When interstitial Sc in diamond cubic Si in Fd-3m (charge 0, spin 3/2, about Td symmetry, nucleus: Si with 4 Si at 2.32 to 2.45 Å and 1 Sc at 2.51 Å, 2.51 Å from the atom with the most spin, mean of 4 alike) is calculated with DD-PBE0 on HSE06 geometries (remark: the ground state is unsure; sensitive to the k-mesh; the isotropic part lacks core polarization), the ²⁹Si isotropic hf coupling (Axx + Ayy + Azz)/3 is -19.5 MHz and the b(²⁹Si) (A∥ = a + 2b) is -0.95 MHz.
When a native C interstitial (C_i) in 4H-SiC (4H polytype, charge +1, spin 1/2, about C1 symmetry, nucleus: Si with 4 C at 1.82 to 1.87 Å, 1.82 Å from the atom with the most spin) is calculated with HSE06 (remark: the isotropic part lacks core polarization), the ²⁹Si isotropic hf coupling (Axx + Ayy + Azz)/3 is -26.0 MHz and the b(²⁹Si) (A∥ = a + 2b) is -3.68 MHz.
When Ta in an interstitial position (Ta_i) in beta-Si3N4 (charge +2, spin 3/2, about S6 symmetry, nucleus: Si with 4 N at 1.72 to 1.74 Å, 4.55 Å from the atom with the most spin, mean of 6 alike) is calculated with DD-PBE0 on HSE06 geometries (remark: the isotropic part lacks core polarization), the ²⁹Si isotropic hf coupling (Axx + Ayy + Azz)/3 is -0.40 MHz and the b(²⁹Si) (A∥ = a + 2b) is 0.12 MHz.